Task: estimate the G0W0@ωB97X-D3(BJ)//ωB97X-D3(BJ) result for gaseous i-C3F7OCH3 (name: heptafluoroisopropyl methyl ether) (remark: not checked against measurements).
Answer: binding energy of occupied level 22 (counted from the highest, with levels of like energy grouped) 26.5 eV, binding energy of occupied level 23 (counted from the highest, with levels of like energy grouped) 33.9 eV and binding energy of occupied level 24 (counted from the highest, with levels of like energy grouped) 38.9 eV